| crystal | symmetry | case | theory | remark | result |
|---|---|---|---|---|---|
| calcium pyroborate (103̄) | P2₁/c, No. 14 | top layer O (out of CaBO₄), then CaBO₃ (out of CaBO₄) and CaBO | DFT (r2SCAN) | - | energy of occupied surface states above the valence band maximum 0.30 eV; depth of empty surface states below the conduction band minimum 0.37 eV; mean in-plane tensile surface stress 0.3 N/m |
| β-SnSe | Cmcm | self-trapped hole | r²SCAN+rVV10 | By its imaginary polar vibration the perfect crystal would distort at 0 K, and these numbers are for the undistorted form; no self-trapped carrier was found | stabilisation energy of the self-trapped state 0.00 eV |
| HgRbSbSe₃ (010) | P2₁/c, No. 14 | top layer half a plane of Sb, then 2 Se, from the bulk band edges | r²SCAN+rVV10 | - | CBM depth below vacuum 4.31 eV |
| GaAgP₂Se₆ | P3̄1c, No. 163 | Sb dopant on a Se site, defect formation energy minimized over growth conditions | r²SCAN+rVV10 with HSE06 band edges | - | defect formation energy at the valence band maximum (q = +1) 1.21 eV; defect formation energy at the valence band maximum (q = 0) 1.60 eV; defect formation energy at the valence band maximum (q = -1) 2.66 eV |
| Ba₂MgB₂O₆ (011̄5) | R3̄m, No. 166 | top layer O, then 2 O, from the bulk band edges | hybrid DFT (HSE06) | - | CBM depth below vacuum -0.73 eV |
| ferroelectric lithium tantalate | - | Gd dopant on a Li site | hybrid DFT (HSE06) | further charges may be stable; 4f levels left out | (2+/+) thermodynamic transition level above the valence band edge 4.76 eV; (2+/+) thermodynamic transition level below the conduction band edge 0.65 eV |
| m-hafnium oxide | - | Ba–Zr complex (Ba_Hf–Zr_Hf) | DFT (r2SCAN) | the host may rearrange around Ba_Hf–Zr_Hf(0); the host may rearrange around Ba_Hf(0) | pair binding energy (positive = bound) for (Ba_Hf-Zr_Hf)⁰ formed from Ba_Hf⁰ + Zr_Hf⁰ 0.03 eV |
| SrPdF4 | I4/mcm | (112) surface, ending in F over 2 F, from the bulk band edges | DFT (r2SCAN) | - | valence band maximum below the vacuum level 6.83 eV |
| kyanite (Al2SiO5) | P-1 | neutral Si vacancy, site 2i at 0.21 0.7 0.07, Si-rich | DFT (r2SCAN) | - | variation of the total magnetic moment 0.0 μ_B |
| MgGeS3 | C2/m | - | r²SCAN+rVV10 | - | energy cost of exfoliation per unit area (ΔE_exf) 16.8 meV Å⁻²; E_exf 37 meV per atom; single-layer ionisation potential 6.80 eV; electron affinity of the monolayer 4.60 eV; overall nucleus-to-nucleus thickness of the 2D sheet 8.01 angstrom |
| Mg₄ScY₅ (101) | P4/mmm, No. 123 | top layer 0.5 Mg (out of YMg), then YMg₀.₅ (out of YMg), YMg and YSc | DFT (r2SCAN) | - | work function φ 3.23 eV |
| thallium bismuth sulfide | R3̄m, No. 166 | H interstitial | r²SCAN+rVV10 with HSE06 band edges | further charges may be stable | (+/−) thermodynamic transition level above the valence band edge 0.78 eV; (+/−) thermodynamic transition level below the conduction band edge 0.05 eV |
| Li₂PtI₆O₁₈ | P3, No. 143 | - | r²SCAN with HSE06 band edges | - | p-type limit of E_F − E_V 1.33 eV; n-type doping limit below the CBM 1.14 eV |
| silver phosphate (001) | C2/c, No. 15 | top layer half a plane of Ag, then Ag and O | DFT (r2SCAN) | - | mean in-plane tensile surface stress -0.5 N/m |
| wurtzite-stannite SnHgAg₂S₄ (010) | - | top layer Ag₂S₂, then S, from the bulk band edges | r²SCAN+rVV10 | - | CBM depth below vacuum 5.27 eV |
| zirconia | P2₁/c, No. 14 | Taᵢ migration, monoclinic, +2 charge state, unpaired electrons: 1 | hybrid DFT (HSE06) | - | migration energy (E_m) parallel to [1 0 1] 2.69 eV |